[HSE06 on r2SCAN geometries] reduced-density amorphous InGaZnO4 (ρ = 4.75 g cm⁻³), Zn atom (bonded to 4 O at 1.91 to 2.25 Å), defect-free, quenched sample 8 (remark: such values missed their lab check; a learned potential made the glass): ⁶⁷Zn quadrupole coupling constant (C_Q) = 33.7 MHz